## HfNi4P2 (space group P4_2/mnm, #136)
DFT (r2SCAN) results
first-neighbor distance r(Ni–P): 2.22 Å
first-neighbor distance r(Hf–P): 2.73 Å

## Ag3PSe4 (space group I-42m, #121)
r2SCAN+rVV10 results
first-neighbor distance r(P–Se): 2.23 Å
first-neighbor distance r(Ag–Se): 2.61 Å

## CaCTeO5 (space group Pbca)
DFT (r2SCAN) results
first-neighbor distance r(C–O): 1.27 Å
first-neighbor distance r(Te–O): 1.84 Å
first-neighbor distance r(Ca–O): 2.37 Å

## AuIr5S8 (space group F-43m, #216)
DFT (r2SCAN) results
first-neighbor distance r(Ir–S): 2.33 Å
first-neighbor distance r(Au–S): 2.41 Å

## β-Cu2V2O7 (space group C2/c, #15)
DFT (r2SCAN) results
first-neighbor distance r(V–O): 1.65 Å
first-neighbor distance r(Cu–O): 1.90 Å

## In5As3Se3 (space group Pmm2, #25)
r2SCAN+rVV10 results
first-neighbor distance r(In–Se): 2.53 Å
first-neighbor distance r(In–As): 2.61 Å

## Mg6CdZnO8 (space group P4/mmm, #123)
DFT (r2SCAN) results
first-neighbor distance r(Zn–O): 2.01 Å
first-neighbor distance r(Mg–O): 2.09 Å
first-neighbor distance r(Cd–O): 2.16 Å

## Na2NbF6 (space group P42/mnm)
DFT (r2SCAN) results
first-neighbor distance r(Nb–F): 1.94 Å
first-neighbor distance r(Na–F): 2.23 Å

## Ba(OH)Br·2H2O (space group P4/nmm, #129)
r2SCAN+rVV10 results
first-neighbor distance r(O–H): 0.96 Å
first-neighbor distance r(Ba–O): 2.78 Å
first-neighbor distance r(Ba–Br): 3.37 Å

## Cd5Se4S (space group P3m1, #156)
r2SCAN+rVV10 results
first-neighbor distance r(Cd–S): 2.54 Å
first-neighbor distance r(Cd–Se): 2.63 Å

## Hf2ZrC2 (space group R-3m, #166)
DFT (r2SCAN) results
first-neighbor distance r(Hf–C): 2.24 Å
first-neighbor distance r(Zr–C): 2.38 Å

## AgSbF7 (space group Pnma, #62)
DFT (r2SCAN) results
first-neighbor distance r(Sb–F): 1.86 Å
first-neighbor distance r(Ag–F): 2.02 Å

## PbSe2 (space group Pa-3, #205)
r2SCAN+rVV10 results
shortest Se–Se distance: 2.37 Å
first-neighbor distance r(Pb–Se): 3.06 Å

## Cu2ZnSiTe3S (space group Cm)
DFT (r2SCAN) results
first-neighbor distance r(Si–S): 2.20 Å
first-neighbor distance r(Cu–S): 2.28 Å
first-neighbor distance r(Zn–S): 2.42 Å
first-neighbor distance r(Si–Te): 2.54 Å

## Na2S2O3 (space group P2_1/c, #14)
DFT (r2SCAN) results
first-neighbor distance r(S–O): 1.48 Å
shortest S–S distance: 2.01 Å
first-neighbor distance r(Na–O): 2.34 Å

## PrB3O6 (space group C2/c)
DFT (r2SCAN) results
first-neighbor distance r(B–O): 1.33 Å
first-neighbor distance r(Pr–O): 2.40 Å